DFT results

* Sn$_3$BaS$_4$(210) (P2$_1$/c): r²SCAN+rVV10 surface energy 0.37 J/m2
* K$_3$BrCl$_2$(10-13) (P-3m1): r²SCAN+rVV10 surface energy 0.28 J/m2
* In2SbAs (I-42d), (110) surface: r²SCAN+rVV10 surface energy 0.61 J/m2
* FeB-type HfB(102): PBEsol surface energy 2.67 J/m2
* CrScC$_2$(20-21) (P6$_3$/mmc): r²SCAN surface energy 2.19 J/m2
* Zr$_3$HfC$_4$(100) (Pm-3m): r²SCAN surface energy 1.75 J/m2
* AuSr$_2$N(010) (Cmcm): r²SCAN surface energy 0.53 J/m2
* Cs2Te3 (Cmc21), (130) surface: r²SCAN+rVV10 surface energy 0.28 J/m2
* Al$_3$Fe$_{14}$Dy$_2$(01-15) (R-3m): r²SCAN surface energy 1.99 J/m2
* YCa$_2$Se$_3$(10-12) (P-3m1): r²SCAN surface energy 0.50 J/m2
* AlAcO$_3$(310) (Pm-3m): r²SCAN surface energy 1.76 J/m2
* Cu2Al2TeSe3 (C2), (101) surface: r²SCAN+rVV10 surface energy 0.61 J/m2